Calculations on SrLaMnTaO6 [Pc] with r²SCAN+U yield a Ta 5d orbital occupancy per atom of 2.3, a centroid of the occupied Ta 5d PDOS (E_VBM = 0) of -4.80 eV, an O 2p orbital occupancy per atom of 5.0 and a centroid of the occupied O 2p PDOS (E_VBM = 0) of -3.36 eV.

Calculations on La2FeRu3 [R-3m] with r2SCAN yield a La 5d orbital occupancy per atom of 2.4, a centroid of the occupied La 5d PDOS (EF = 0) of -2.31 eV, a La 4f orbital occupancy per atom of 0.2, a centroid of the occupied La 4f PDOS (EF = 0) of -1.50 eV, a Fe 3d orbital occupancy per atom of 6.5 and a centroid of the occupied Fe 3d PDOS (EF = 0) of -2.94 eV.

With r2SCAN, we obtain for V6WRh [Cmmm] a V 3d orbital occupancy per atom of 3.9, a centroid of the occupied V 3d PDOS (EF = 0) of -1.53 eV, a W 5d orbital occupancy per atom of 5.2, a centroid of the occupied W 5d PDOS (EF = 0) of -2.32 eV, a Rh 4d orbital occupancy per atom of 8.2 and a centroid of the occupied Rh 4d PDOS (EF = 0) of -3.72 eV.

Calculations on LaAu2GaAl [P4/nmm] with r2SCAN yield a Ga 4s orbital occupancy per atom of 1.2, a centroid of the occupied Ga 4s PDOS (EF = 0) of -6.42 eV, a Ga 4p orbital occupancy per atom of 2.2, a centroid of the occupied Ga 4p PDOS (EF = 0) of -3.09 eV, an Al 3p orbital occupancy per atom of 2.3 and a centroid of the occupied Al 3p PDOS (EF = 0) of -2.97 eV.

With r²SCAN+rVV10, we obtain for SnAs2Te4 [R-3m] a Sn 5s orbital occupancy per atom of 1.8, a centroid of the occupied Sn 5s PDOS (E_VBM = 0) of -6.40 eV, a Sn 5p orbital occupancy per atom of 2.0, a centroid of the occupied Sn 5p PDOS (E_VBM = 0) of -4.19 eV, an As 4s orbital occupancy per atom of 1.9 and a centroid of the occupied As 4s PDOS (E_VBM = 0) of -11.02 eV.

Calculations on Sr2PtZn3Ge4 [P-4m2] with r2SCAN yield a Pt 5d orbital occupancy per atom of 9.1, a centroid of the occupied Pt 5d PDOS (EF = 0) of -3.36 eV, a Zn 3d orbital occupancy per atom of 9.9, a centroid of the occupied Zn 3d PDOS (EF = 0) of -7.69 eV, a Ge 4s orbital occupancy per atom of 1.7 and a centroid of the occupied Ge 4s PDOS (EF = 0) of -8.58 eV.

With r2SCAN, we obtain for PuPdIn [P6_3/mmc] an In 5s orbital occupancy per atom of 1.0, a centroid of the occupied In 5s PDOS (EF = 0) of -5.82 eV, an In 5p orbital occupancy per atom of 1.7 and a centroid of the occupied In 5p PDOS (EF = 0) of -2.44 eV.

With r²SCAN+rVV10, we obtain for (NH4)2Si(NH3)S3·2NH3 [P-1] a Si 3p orbital occupancy per atom of 2.0, a centroid of the occupied Si 3p PDOS (E_VBM = 0) of -6.06 eV, a N 2p orbital occupancy per atom of 4.3, a centroid of the occupied N 2p PDOS (E_VBM = 0) of -6.68 eV, a H 1s orbital occupancy per atom of 0.5 and a centroid of the occupied H 1s PDOS (E_VBM = 0) of -7.50 eV.

Calculations on Ba3NbV2O9 [Cm] with r²SCAN+U yield an O 2p orbital occupancy per atom of 5.1 and a centroid of the occupied O 2p PDOS (E_VBM = 0) of -3.49 eV.

Calculations on Rb2Pt(CN)4 [Imma] with r2SCAN yield a N 2p orbital occupancy per atom of 3.6 and a centroid of the occupied N 2p PDOS (E_VBM = 0) of -2.85 eV.

Calculations on Ca2La4Ti5O18 [R-3m] with r2SCAN yield a La 5d orbital occupancy per atom of 1.1, a centroid of the occupied La 5d PDOS (E_VBM = 0) of -2.75 eV, a La 4f orbital occupancy per atom of 0.2, a centroid of the occupied La 4f PDOS (E_VBM = 0) of -1.73 eV, a Ti 3d orbital occupancy per atom of 2.0 and a centroid of the occupied Ti 3d PDOS (E_VBM = 0) of -3.31 eV.

Calculations on Cu6GeMoS8 [F-43m] with r2SCAN yield a Cu 3d orbital occupancy per atom of 9.7, a centroid of the occupied Cu 3d PDOS (E_VBM = 0) of -2.23 eV, a Ge 4s orbital occupancy per atom of 1.2, a centroid of the occupied Ge 4s PDOS (E_VBM = 0) of -10.63 eV, a Ge 4p orbital occupancy per atom of 2.2 and a Mo 4d orbital occupancy per atom of 4.9.

Calculations on AcAsO [Cmcm] with r2SCAN yield an As 4p orbital occupancy per atom of 3.3, a centroid of the occupied As 4p PDOS (EF = 0) of -2.69 eV, an O 2p orbital occupancy per atom of 4.6 and a centroid of the occupied O 2p PDOS (EF = 0) of -3.36 eV.

Calculations on Tl2UPuS4 [P2/m] with r²SCAN+rVV10 yield a Pu 6d orbital occupancy per atom of 2.0, a Pu 5f orbital occupancy per atom of 5.4, a centroid of the occupied Pu 5f PDOS (EF = 0) of -1.14 eV, a S 3p orbital occupancy per atom of 4.5 and a centroid of the occupied S 3p PDOS (EF = 0) of -3.86 eV.

With r2SCAN, we obtain for La2PdPtO6 [C2/m] a Pt 5d orbital occupancy per atom of 7.6, a centroid of the occupied Pt 5d PDOS (E_VBM = 0) of -3.94 eV, an O 2p orbital occupancy per atom of 4.8 and a centroid of the occupied O 2p PDOS (E_VBM = 0) of -3.51 eV.

With r2SCAN, we obtain for LaHfNi4Al2 [P-6m2] a Ni 3d orbital occupancy per atom of 8.9, a centroid of the occupied Ni 3d PDOS (EF = 0) of -2.10 eV, an Al 3p orbital occupancy per atom of 2.4 and a centroid of the occupied Al 3p PDOS (EF = 0) of -3.11 eV.